Simulation summary

reaction intermediate of NbI5 + Al(CH3)3 → Nb(CH3)I4 + Al(CH3)2I (ligand exchange, gas phase), on the singlet surface, new bonds made with the old ones still present / ωB97M-V//ωB97X-D3(BJ) (remark: not checked against measurements) / 298 K enthalpy referenced to the isolated reactants: -57.4 kJ/mol
post-reactive complex for WOF4 + Al(CH3)3 → WO(CH3)F3 + Al(CH3)2F (ligand exchange, gas phase), multiplicity: singlet / PW6B95-D3(BJ)//ωB97X-D3(BJ) (ωB97X-V for some structures) (remark: not checked against measurements) / 298 K enthalpy referenced to the isolated reactants: -187.1 kJ/mol
MoCl5·CH3CH(CH3)OH adduct preceding gas-phase protolysis to Mo(CH3CH(CH3)O)Cl4 and HCl, total electron spin 1/2 / r2SCAN-D4//ωB97X-D3(BJ) (remark: not checked against measurements) / 298 K enthalpy referenced to the isolated reactants: -74.2 kJ/mol
reactant complex of the gas-phase reaction Si(CH3)2(N(CH3)2)2 + cyclo[NHSiH2NHSiH2] → Si(CH3)2(N(CH3)2)(cyclo[NSiH2NHSiH2]) + HN(CH3)2, singlet; second reactant: a molecular model of a silazane ring of two Si; surface modeled: silicon nitride / PW6B95-D3(BJ)//ωB97X-D3(BJ) (remark: not checked against measurements; a structure keeps a stray imaginary mode) / 298 K enthalpy referenced to the isolated reactants: -26.6 kJ/mol